DFT results

compound & symmetry & case & functional & result \\
\hline
In₄PAs₂Sb & Amm2, orthorhombic & under uniaxial strain of -1.6% in the [010] direction & DFT-PBE & strain energy 1.651 meV/atom; stress along the uniaxial loading direction (positive for tension) -1.087 GPa \\
lanthanum cobaltate (LaCoO₃) & Imma, orthorhombic & -4.5% biaxial strain parallel to (010), zero out-of-plane strain & DFT-PBE & DOS near E_F (about ±0.2 eV) 0.350 states/eV per atom; largest on-site spin moment 0.007 Bohr magnetons \\
MoReS₄ & - & 2D slab, uniaxial strain of +1% parallel to the shortest primitive vector, no Poisson relaxation & MACE-MPA-0 (machine-learned potential) & strain energy 1.199 meV/atom; uniaxial membrane stress (negative in compression) 1.262 N/m \\
Si₅GeN₈ & Cc, monoclinic & under uniaxial strain of -0.8% in the [100] direction & PET-MAD-S 1.6 (machine-learned potential) & strain energy 0.701 meV/atom; stress along the uniaxial loading direction (positive for tension) -2.588 GPa \\